{"compound": "amorphous 5:1:3 indium-gallium-zinc oxide", "system": "O atom (bonded to 2 In and 2 Zn; 3.66 Å from the defect) at interstitial H (charge +1; as a hydroxyl; nearest metals In at 2.5 Å, In at 2.5 Å, In at 3.0 Å, In at 3.0 Å and In at 3.0 Å)", "method": "LAK on r²SCAN geometries", "remark": "such values missed their lab check; a learned potential made the glass", "NQCC C_Q for ¹⁷O [MHz]": 2.16}
{"compound": "transition state of the gas-phase ligand exchange SiHCl3 + Al(N(CH3)2)3 → SiHCl2N(CH3)2 + Al(N(CH3)2)2Cl", "system": "along the singlet reaction coordinate", "method": "ωB97X-D3(BJ)", "distance between the Si and Cl atoms of the bond being broken [angstrom]": 2.07, "Mayer bond index of the breaking Si···Cl bond": 1.05, "distance between the Al and N atoms of the bond being broken [angstrom]": 1.82, "Mayer bond index of the breaking Al···N bond": 0.93, "bond-forming Si···N distance [angstrom]": 2.85, "BO_Mayer(Si–N) of the forming bond": 0.13}
{"compound": "Hf0.5Zr0.5O2 in the tetragonal P42/nmc structure with Al replacing 12.5% of the cations, charge-balanced by vacancies on 3.12% of the O sites", "system": "Hf14Zr14Al4O62 SQS supercell, one configuration, matched to the polar phase's (001) plane at +2% biaxial strain, own lowest-energy orientation", "method": "r²SCAN+rVV10", "remark": "the tetragonal cell is distorted, and is tetragonal only on average", "effective coordination number of aluminum": 4.2, "average bond length of Al [angstrom]": 1.823, "effective coordination number of hafnium": 6.1, "average bond length of Hf [angstrom]": 2.120, "effective coordination number of zirconium": 6.4, "average bond length of Zr [angstrom]": 2.152}
{"compound": "amorphous SiO2 surface bearing 4.1 OH groups per nm²", "system": "reaction MoF6 → MoF5* + F* at a full inhibitor layer of ethanol (bound by EtOH + OH* → C2H5O* + H2O; 3.4 per nm²), 10 Pa gas pressure, 1.45 nm² cell", "method": "transition-state theory on optB88-vdW//r²SCAN+rVV10", "remark": "not checked against measurements; one patch of a glass that a learned potential made; the product can fall back, so it assumes a further step that takes 1 s; the slab has a lower form; with estimated vibrations", "log10 of net reaction events per site per second at 250 °C, disregarding competing reactions": -12.6, "log10 of net reaction events per site per second at 400 °C, disregarding competing reactions": -12.8, "log10 of net reaction events per site per second at 550 °C, disregarding competing reactions": -12.9}
{"compound": "second transition state in the aqueous cleavage of the Si-Si bond of Si(SiH3)3-SiH3 (a cluster model of silicon) by water", "system": "3 further explicit waters, in pure water, direct path with no adduct; at this point: 2 H transfers", "method": "B3LYP-D4/C-PCM", "distance between the central Si and the leaving Si [angstrom]": 3.981, "absolute value of the imaginary frequency [cm^-1]": 757}
{"compound": "HfO2 in the tetragonal P42/nmc structure with Y replacing 6.25% of the cations, charge-balanced by vacancies on 1.56% of the O sites", "system": "Hf30Y2O63 SQS supercell, one configuration, matched to the polar phase's (001) plane at +2% biaxial strain, own lowest-energy orientation", "method": "PBEsol", "remark": "not checked against measurements; the tetragonal cell is distorted, and is tetragonal only on average", "direction-averaged optical permittivity": 4.91}
{"compound": "(2×1)-reconstructed Si(100) surface with one Si–OH and one Si–H per dimer, all Si–OH on the same side of the row", "system": "surface O atom (bonded to H and Si; level with the surface's top heavy atom; one of 4 alike)", "method": "r²SCAN on r²SCAN+rVV10 geometries", "Bader charge on O in the ground state [e]": -1.46, "Bader charge of O with the core hole (hole charge included) [e]": -0.86}
{"compound": "amorphous 1:3:2 indium-gallium-zinc oxide", "system": "O atom (bonded to 2 Ga and 1 Zn; 3.67 Å from the defect) at an O vacancy holding one H (charge -1; as H on metal; the missing O was bonded to 1 In, 1 Ga and 2 Zn; nearest metals Zn at 1.4 Å, Ga at 1.6 Å, Zn at 2.3 Å, In at 2.4 Å and Ga at 3.4 Å)", "method": "r2SCAN", "remark": "not checked against measurements; a learned potential made the glass; it may ionize in a larger cell; metals trap two of the electrons, and in HSE06 such forms are almost never as stable as charge +1; without the cell's charged background, about 0.2 eV higher per unit of positive charge; with the core hole its sign may differ", "initial-state chemical shift of the O 1s binding energy from its mean in the defect-free film [eV]": -0.01, "O 1s binding energy shift in the initial-state approximation, relative to the same atom without the defect [eV]": -0.23}
{"compound": "clean Al(111)", "system": "C atom (bonded to 2 C and N) of intact adsorbed aniline, adsorbate coverage of 0.91 per nm²", "method": "RPBE ΔSCF on r²SCAN+rVV10 geometries", "remark": "not checked against measurements", "core-level C 1s binding-energy shift (relative to C bonded to N and 2 C in gaseous aniline, after adding the adsorbate-free surface's work function) [eV]": -1.25}
{"compound": "hcp Ru Σ7 (0001) twist grain boundary containing O", "system": "segregation site: most compressed Ru, boundary area per solute atom = 1.33 nm²", "method": "r2SCAN", "remark": "this method missed its lab check", "segregation energy relative to an interstitial site in bulk Ru (negative = favorable segregation) [eV]": -0.06}
{"compound": "aqueous ligand exchange reaction [SnF4(OH)2]²⁻ + HF → [SnF5(OH)]²⁻ + H2O", "method": "r²SCAN-D4/SMD//B3LYP-D4 with no outer waters", "remark": "not checked against measurements, and ωB97M-V/SMD's mean absolute error on binding constants is 8.1 log units", "common logarithm of the reaction equilibrium constant at 25 °C": 9.2}
{"compound": "gaseous HfF(NH3)", "system": "name: amminefluorohafnium", "method": "binary-encounter-Bethe (BEB) theory on Hartree-Fock orbitals with an ωB97M-V threshold", "remark": "not checked against measurements; its ionization threshold is unsure; Hartree-Fock's electronic state may differ from DFT's", "Maxwellian electron-impact ionization rate coefficient at T_e = 2 eV [m³/s]": 3.1e-15, "Maxwellian electron-impact ionization rate coefficient at T_e = 3 eV [m³/s]": 1.2e-14, "Maxwellian electron-impact ionization rate coefficient at T_e = 5 eV [m³/s]": 3.8e-14, "Maxwellian electron-impact ionization rate coefficient at T_e = 10 eV [m³/s]": 1.1e-13}
{"compound": "clean TiN(100)", "system": "reaction [C4H9S]* + Zr(NMe2)4 → NMe2* + [C4H9S]Zr(NMe2)3 (Zr(NMe2)4 = tetrakis(dimethylamido)zirconium) at a full inhibitor layer of butanethiol (bound by BuSH → C4H9S* + ½ H2; 5.6 per nm²), less one molecule per cell,, 1.78 nm² of surface per supercell", "method": "optB88-vdW//r²SCAN+rVV10", "remark": "not checked against measurements; other bonds change too; the reference layer relaxed to a lower form", "energy change of reaction from isolated reactants to adsorbed products [eV]": 1.19, "net reaction energy with reactants and products at infinite separation [eV]": 1.39}
{"compound": "4H-SiC", "system": "fluorine-phosphorus pair (F_C–P_Si), lowest-energy structure taken separately for each charge", "method": "HSE06", "remark": "it may have changed its form; not checked against measurements", "strain-induced shift in formation energy under -2% in-plane biaxial strain on (001), q = +1, E_F = E_VBM [meV]": 267}
{"compound": "interstitial H in amorphous In-Ga-Zn oxide (In:Ga:Zn = 1:2:1)", "system": "171-atom sample no. 6", "method": "HISS + transition-state theory with r²SCAN prefactors", "remark": "a learned potential made the glass; the activation energy is too high, to judge by measurements", "activation energy for defect diffusion (charge +1, 100–400 °C) [eV]": 1.32, "log10 D_0 (cm²/s), q = +1, 100–400 °C": -1.5}
{"compound": "adsorbed SiF + adsorbed H → adsorbed HF + adsorbed Si over Rh(211)", "method": "harmonic transition-state theory on RPBE//rev-vdW-DF2", "log10(k_f/s⁻¹) at 200 °C, per site at unit coverages": -6.9, "log10(k_f/s⁻¹) at 300 °C, per site at unit coverages": -3.4, "log10(k_f/s⁻¹) at 400 °C, per site at unit coverages": -0.9, "log10(k_rev/s⁻¹) at 300 °C, per site at unit coverages": 9.6}
{"compound": "decomposition of surface-bound CH into carbon and H adatoms on Mo(111)", "method": "harmonic transition-state theory on rev-vdW-DF2", "remark": "this method missed its lab check on barriers", "base-10 logarithm of the forward reaction rate constant in s⁻¹ at 200 °C": 6.3, "base-10 logarithm of the forward reaction rate constant in s⁻¹ at 300 °C": 7.5, "base-10 logarithm of the forward reaction rate constant in s⁻¹ at 400 °C": 8.4, "log10(k_rev/s⁻¹) at 300 °C, per site at unit coverages": 7.0}
{"compound": "NF3 on clean monoclinic HfO2(-111)", "system": "coverage 0.76 per nm², reacted: split into NO (with O from the surface, unbound) and 3 × F (on Hf), 3 F-N bonds opened", "method": "HSE06-D3//r²SCAN+rVV10", "remark": "not checked against measurements; other products may be lower", "ΔE_ads, reactive, from the gas phase (exothermic < 0) [eV]": -5.81}
{"compound": "adsorbed HF + adsorbed O → adsorbed OH + adsorbed F over Cu(111)", "method": "harmonic transition-state theory on r²SCAN+rVV10//rev-vdW-DF2", "remark": "the same calculation in rev-vdW-DF2 missed its lab check on barriers; a lower minimum lies just before the saddle", "log10(k_f/s⁻¹) at 200 °C, per site at unit coverages": 13.0, "log10(k_f/s⁻¹) at 300 °C, per site at unit coverages": 13.1, "log10(k_f/s⁻¹) at 400 °C, per site at unit coverages": 13.1}
{"compound": "gas-phase dissociative electron attachment e⁻ + EtCOOH → CH3CH2CO + OH⁻", "system": "parent molecule: propionic acid", "method": "PBE0-D3(BJ)//ωB97X-D3(BJ)", "remark": "not checked against measurements", "E_th (thermochemical, 0 K) [eV]": 3.03}
{"compound": "InGaZnO4:W (R3m, 25% substitution on the Zn site, [W] = 3.1×10²¹ cm⁻³)", "system": "Ga and Zn on separate crystal planes, periodically arranged neutral dopants, cell fixed to the undoped r2SCAN one, site point group m, spin-orbit interaction omitted", "method": "HSE06 on r²SCAN geometries", "remark": "this method missed its lab check; another form is close in energy, and other methods may prefer it", "conduction-electron optical mass m_opt [mₑ]": 0.685, "unscreened plasma frequency [eV]": 2.48}
{"compound": "N on O's site in amorphous In-Zn oxide (In:Zn = 1:2)", "system": "charge +1, as N bonded to an O, with O bonded to Zn at 2.14 Å, Zn at 2.18 Å, and N bonded to Zn at 1.93 Å, In at 2.11 Å, In at 2.22 Å", "method": "r2SCAN", "remark": "a learned potential made the glass", "O-N bond length [angstrom]": 1.494, "highest harmonic frequency from a partial Hessian of the defect atoms only [cm^-1]": 767, "QTAIM charge of that O atom [e]": -0.84, "QTAIM charge of that N atom [e]": -0.85}
{"compound": "CuCl(110) facet", "system": "reaction Cu* + Cl* → Cu vacancy + CuCl(g) at a top Cu atom (originally bonded to 3 Cl), periodic surface cell, 1.60 nm² in area", "method": "ωB97M-V//r²SCAN+rVV10", "remark": "not checked against measurements; the whole slab distorted, so it may not be the real surface", "desorption energy of the volatile etch product [eV]": 3.07}
{"compound": "a-HfO2/a-Al2O3 heterojunction", "system": "interface ID: 2", "method": "HISS", "remark": "one small model of the interface; the same calculation in HSE06 missed its lab check", "valence band offset, E_V(a-HfO2) − E_V(a-Al2O3) [eV]": -0.17, "conduction band step going from amorphous HfO2 up to amorphous Al2O3 [eV]": 0.32}